Computed values

According to DFT (PBEsol), InPdTi (P$\bar{6}$2m, No. 189) has a cell volume per atom of 17.0 Å³/atom.

At the SCAN+rVV10 level, Co substituting for Sn in rock-salt SnSe (Fm-3m) (1 in 16) shows a calculated energy gap between occupied and unoccupied states of 0.000 eV.

At the PET-OMat-S (machine-learned potential) level, ordered CuInTe$_{1.5}$S$_{0.5}$ (C2, No. 5) shows a ΔH$_{f}$ of -0.32 eV/atom.

At the SCAN+rVV10 level, AlNi$_{3}$ (Pmmn, No. 59) shows an average DOS within approximately ±0.2 eV of the Fermi level of 1.222 states/eV per atom.

At the HSE06 hybrid DFT level, Cl$_{5}$Cr$_{2}$F$_{2}$ITl$_{4}$ (C2/m, No. 12) shows a net magnetization of 0.57 μ_B/atom.

At the r2SCAN meta-GGA level, IrOTi$_{3}$ (I4/mcm, No. 140) shows an average DOS within approximately ±0.4 eV of the Fermi level of 0.719 states/eV per atom.

At the DFT (PBEsol) level, B$_{2}$Co$_{2}$Mg (I4/mmm, No. 139) shows an average DOS within approximately ±0.4 eV of the Fermi level of 0.356 states/eV per atom.

According to DFT (PBEsol), AlPd$_{8}$ (I4/mmm, No. 139) has an average DOS within approximately ±0.4 eV of the Fermi level of 1.023 states/eV per atom.

At the DFT (PBEsol) level, an AuSn(100) slab (Pnma, No. 62) (film thickness 8.7 Å) shows a surface energy γ of 0.77 J/m2.

According to DFT (PBEsol), neutral V$_{As}$ (site 2 of 2) in As$_{4}$Ga$_{2}$Sr$_{3}$ (C2/c, No. 15) (calculated in a cell of 36 atoms) (remark: doubtful: the moment doesn't fit the electron count, so bands are partly filled on this k-mesh) has a net spin magnetisation per cell of 0.610 μ_B and a maximum site-projected spin moment of 0.060 μ_B.

At the HISS level, a BRbS$_{3}$(001) slab (P2$_{1}$/c, No. 14) (film thickness 5.6 Å) shows a calculated direct band gap of 3.834 eV.

According to MGGAC, a (100) film of Ga$_{3}$Ta$_{5}$ (with a thickness of about 10 Å) has an average DOS within approximately ±0.2 eV of the Fermi level of 0.695 states/eV per atom.

According to r2SCAN meta-GGA, the (101) surface of CsAlTe2 (I4/mcm) (13.9 Å film) has a CBM depth below vacuum of 2.16 eV.

At the PBEsol+DMFT level, Nb2Ir3Co3 (Amm2) shows a max. long-lived d moment (PM state) of 0.357 μ_B, a largest equal-time local magnetic moment of any d shell of 1.721 μ_B and a mass enhancement m*/m of 1.529.

According to r2SCAN meta-GGA, Ag$_{2}$Ca$_{3}$Zn (Cmmm, No. 65) has an average DOS within approximately ±0.2 eV of the Fermi level of 0.752 states/eV per atom.

According to WC, an AlNaSi(100) slab (P4/nmm, No. 129) (film thickness 12.3 Å) has a surface energy γ of 0.66 J/m2.